According to r2SCAN meta-GGA, F-43m GaAs containing 3.4×10²⁰ cm⁻³ of Zn_Ga defects (1.56% of Ga sites) (without spin-orbit coupling, periodic arrangement of neutral dopant atoms, undoped bulk r2SCAN cell dimensions) (remark: not checked against measurements) has a band velocity at the Fermi surface normalized to the undoped band's (corrected for the dopant array's band folding) of 0.98, a spectral weight of the unfolded band at the Fermi surface of 95 %, a proportion of the band's wavefunction weight on Zn sites at E = EF of 1.5 % and a percentage contribution of the replaced atom to the undoped band at the Fermi level of 0.4 %.